{"compound": "freestanding (101)-oriented tetragonal Hf0.5Zr0.5O2 (P42/nmc) thin film with a thickness of 6 cation layers", "system": "hkl in the 3.6 × 3.6 × 5.2 Å setting, alternating-plane Hf/Zr ordering, unpassivated, 2 Sc-substituted Hf sites and 1 O vacancy per 45 Å² cell, dopants in the first cation layer from the surface", "method": "PBEsol on r2SCAN+rVV10 geometries", "remark": "the same calculation in r2SCAN+rVV10 missed its lab check; the doped film is only metastable; the doped film is only metastable with the dopants in the middle; includes a rearrangement of a face with the dopants in the middle", "segregation energy relative to the film midplane, with E_seg < 0 meaning segregation is favourable [eV per Sc]": -0.476}
{"compound": "(0001)-cut slab of B4 (wurtzite, P63mc) AlN with 7 cationic layers and vacuum on both sides", "system": "2×2 cell of 33 Å², terminated by 3 OH⁻ (positive face) and 3 H⁺ (negative face), with 1 Al replaced by Sc in the surface cation layer at the negative face", "method": "LDA on r2SCAN+rVV10 geometries", "remark": "the same calculation in r2SCAN+rVV10 missed its lab check", "segregation energy relative to the film midplane, with E_seg < 0 meaning segregation is favourable [eV per Sc]": 0.120}